Calculated properties

InGa2BP4 in Pm
functional: HSE06@PBE
calculated smallest direct gap: 1.144 eV

Nb3S5Te, sheet
functional: GGA-PBEsol
mean distance to the nearest neighbour: 2.488 Å
height between the outermost atoms: 3.547 Å
lattice constant a: 5.782 Å
mean distance from the Nb site to its 6 nearest neighbours: 2.513 Å